Simulation summary

When the Cu-Zr compound CuZr (space group Cm) (-3% (010) biaxial strain) is calculated with DFT (r2SCAN), the density of states within about 0.2 eV of the Fermi energy is 0.922 states/eV per atom.
We ran DFT (PBEsol) on NaLiB₂F₈ (space group Amm2) (+1% (010) biaxial strain) and found that its longest B bond length in the first coordination shell is 1.418 angstrom.
We ran DFT (PBEsol) on yttrium thallium phosphide (Y₂TlP₃) (space group P6̄m2) and found that its volumetric mass density is 5.809 g/cm³, its ⟨d_NN⟩ is 2.803 angstrom, its unit-cell edge length a is 3.943 angstrom, its cell length c is 10.09 angstrom and its average of the 6 shortest interatomic distances from the Tl site is 2.855 angstrom.
When lead zinc telluride (PbZnTe₂) (space group R3̄m) is calculated with DFT (r2SCAN), the heat of formation is -0.33 eV/atom.